Computed values

At the r2SCAN level, La3RhSe2 in I4/mmm shows a volume of 28.2 Å3/atom.
At the r2SCAN level, rhombohedral Al<sub>5</sub>Ag<sub>12</sub>Ca<sub>2</sub> in #166 shows a volume of 18.7 Å3/atom.
According to r²SCAN+rVV10, tetragonal Tb<sub>4</sub>TlSe<sub>3</sub> in #139 has a volume of 25.2 Å3/atom.
At the r2SCAN level, MgZn2-type CdCu<sub>2</sub> shows a volume of 14.3 Å3/atom.
According to r2SCAN, monoclinic Fe<sub>2</sub>Sr<sub>2</sub>Ge<sub>2</sub>N in #12 has a volume of 19.6 Å3/atom.
At the r2SCAN level, Co8 Mn1 Y3 in R-3m, no. 166 shows a volume of 14.9 Å3/atom.
According to HSE06, Fe2Ge3O8 in P63mc has a volume of 10.6 Å3/atom.
At the r2SCAN level, monoclinic Zn<sub>2</sub>MnU in #11 shows a volume of 16.2 Å3/atom.
At the r²SCAN+rVV10 level, rhombohedral Sm<sub>2</sub>C<sub>3</sub>N<sub>6</sub> in #167 shows a volume of 17.3 Å3/atom.
According to r2SCAN, tetragonal HfBeTe in #129 has a volume of 22.4 Å3/atom.
According to HSE06, GaAlSb2 in R3m has a volume of 29.1 Å3/atom.
According to r²SCAN+rVV10, BaCuSF in P4/nmm has a volume of 18.7 Å3/atom.
According to HSE06, Ni16Sn15GeO48 in R3 has a volume of 11.0 Å3/atom.
At the HSE06+D3 level, Ta3TeI4Br3 in P3m1 shows a volume of 28.1 Å3/atom.
At the r2SCAN level, tetragonal Nb<sub>5</sub>Ta<sub>4</sub> in #139 shows a volume of 18.0 Å3/atom.
According to r2SCAN, Ca2SnSe4 in Pnma has a volume of 30.6 Å3/atom.